Crystal & Space group & experimental value & Functional & Result \\
\hline
PbTe & I4/mmm, #139 & PbTe (Fm-3m): refractive index = 5.5 (infrared); PbTe (rock salt, Fm-3m): refractive index = 5.7 (300 K) & r2SCAN+rVV10 shifted to the HSE06 gap & n$_{⊥c}$ (λ = 589 nm) 8.27; refractive index along the c axis at 589 nm 4.57 \\
CsGeI$_6$Np & C2, #5 & - & r2SCAN+U & volume 52.3 Å3/atom \\
C$_{18}$H$_{12}$F$_4$I$_2$N$_2$ & P$\bar{1}$, #2 & - & r2SCAN+rVV10 & modulus of rigidity (G) 7.4 GPa; Young's modulus of elasticity 19.0 GPa; Poisson's ratio σ 0.28; ρ$_{calc}$ 2.22 g/cm3; K 10.9 GPa; universal anisotropy index A^U 14 \\
C6H38B2MgN18 & R-3 & - & r2SCAN+rVV10 & electron band mass 1.50 mₑ \\